V3Mo (space group Fm-3m), W substituting for Mo, 1 in 8
functional: DFT-r2SCAN
substitutional energy: 0.09 eV

SnHgCu2S2Te2 (space group Fmm2), Ga_Hg defect, 1 in 4
functional: DFT-r2SCAN
substitutional energy: -0.51 eV

HfAl6MgN8 (space group C2/m), O_N defect (site 2 of 4), 1 in 16
functional: SevenNet-l3i5+D3(BJ) (machine-learned potential)
substitutional energy: -1.46 eV

Rb2NaAs (space group P63/mmc), Sn substituting for As, 1 in 8
functional: DFT-r2SCAN
substitutional energy: 1.66 eV

beta-NaFeO2-type magnesium tin nitride, Nb_Sn defect, 1 in 8
functional: SOGGA11
substitutional energy: -2.22 eV

Al4Pd3Ca2Ge (space group P-4m2), Sr_Ca defect, 1 in 8
functional: DFT-HSE06
substitutional energy: 0.11 eV

WHfSi (space group Pnma), Ni_W defect, 1 in 8
functional: DFT (LDA)
remark: doubtful: it includes the strain energy of another functional's geometry
substitutional energy: 0.23 eV

CaSrRb2As2 (space group P-4m2), S_As defect, 1 in 8
functional: DFT-PBEsol
substitutional energy: -0.87 eV

Ga5InS6 (space group P3m1), Ge_In defect, 1 in 4
functional: MACE-MPA-0+D3(BJ) (machine-learned potential)
substitutional energy: 0.50 eV

Pt3RuSr2Ge4 (space group P-4m2), Au_Pt defect (4-fold site), 1 in 9
functional: DFT-r2SCAN
substitutional energy: 1.26 eV

Zr2HfSe3Te3 (space group P3m1), Bi_Te defect (site 3 of 3), 1 in 12
functional: rVV10
substitutional energy: 1.46 eV

Sc5C (space group R-3m), P_C defect, 1 in 4
functional: r2SCAN+D3(BJ)-ATM
substitutional energy: -0.55 eV

PbBiO2F (space group P21/m), Li substituting for Pb, 1 in 6
functional: DFT-PBEsol
substitutional energy: 0.05 eV

WTa15 (space group Pm-3m), Nb_Ta defect (site 1 of 4), 1 in 30
functional: r2SCAN+SOC
substitutional energy: 0.01 eV

uranium monoarsenide (space group Fm-3m), Si_As defect, 1 in 16
functional: PET-OMat-S (machine-learned potential)
substitutional energy: 1.46 eV

β-bismuth orthoniobate, In_Bi defect (7-fold site), 1 in 4
functional: BEEF-vdW
remark: doubtful: it includes the strain energy of another functional's geometry
substitutional energy: -0.18 eV